Simulation summary

r2SCAN meta-GGA gives a complex of a tantalum-for-hafnium substitution and hydrogen at an interstitial site in ordered Hf$_{0.5}$Zr$_{0.5}$O$_2$ in Pc, #7 (0 charge state, polar o-phase, Hf and Zr ordered on alternate (001) planes) (remark: such values missed their lab check, which had only other elements) an initial-state Zr 3d binding-energy shift from the perfect crystal (one atom 2.6 Å from the defect's centre) of 0.17 eV, an initial-state Zr 3d binding-energy shift from the perfect crystal (one atom 2.9 Å from the defect's centre) of 0.04 eV, an initial-state Zr 3d binding-energy shift from the perfect crystal (one atom 3.1 Å from the defect's centre) of 0.17 eV, an initial-state Hf 4f binding-energy shift from the perfect crystal (one atom 3.7 Å from the defect's centre) of -0.17 eV and an initial-state Hf 4f binding-energy shift from the perfect crystal (one atom 5.4 Å from the defect's centre) of 0.14 eV.